Within r2SCAN, TiGe3O6 [R3] is found to have a bulk modulus of 38 GPa. ScPtP [F-43m] was studied in r2SCAN, where its bulk modulus equals 139 GPa. Li3Co2Fe3O8 [Im-3m] was studied in r²SCAN+U, where its bulk modulus equals 147 GPa. Within r2SCAN, ordered SrTe0.5Se0.5 [R-3m] is found to have a bulk modulus of 39 GPa. Within r²SCAN+rVV10, Cs2Sc4O7 [P21/c] is found to have a bulk modulus of 90 GPa. LiHfAl2 [Fm-3m] was studied in PBEsol, where its bulk modulus equals 77 GPa. Ba3PtAu2Al9 [P4/nmm] was studied in r2SCAN, where its bulk modulus equals 69 GPa. Within r2SCAN, defect chalcopyrite CoGa2S4 is found to have a bulk modulus of 51 GPa. Cu2HgSnTe4 [Pna21] was studied in r²SCAN+rVV10, where its bulk modulus equals 29 GPa. Within r²SCAN+U+rVV10, CuTc2O8 [P-1] is found to have a bulk modulus of 24 GPa. Within r2SCAN, Hf2BBi2 [R-3m] is found to have a bulk modulus of 41 GPa. Within r²SCAN+U, YBi3O6 [Ia-3] is found to have a bulk modulus of 129 GPa.